First-principles data

Calculations on an O atom (neighbours Zn at 1.93 Å (which has 4 O), Ga at 1.94 Å (3 O), In at 2.23 Å (5 O), In at 2.27 Å (6 O); 3.09 Å from the defect) at an O vacancy holding one H (charge 0; as H on metal; the missing O was bonded to 2 Ga and 1 Zn; nearest metals Ga at 1.8 Å, Ga at 2.0 Å, Zn at 2.3 Å, In at 3.4 Å and In at 3.9 Å) in underdense amorphous InGaZnO₄ of density 5.24 g/cm³ with LAK on r²SCAN geometries (remark: not checked against measurements; a learned potential made the glass; it may ionize in a larger cell; this form is never the stable one in HSE06) yield a ¹⁷O isotropic hfcc of -45.5 MHz, a ¹⁷O hyperfine tensor eigenvalue closest to zero of -38.9 MHz, a principal ¹⁷O hyperfine coupling constant of intermediate magnitude of -39.0 MHz and a ¹⁷O hyperfine coupling Azz (largest-magnitude principal value) of -58.7 MHz.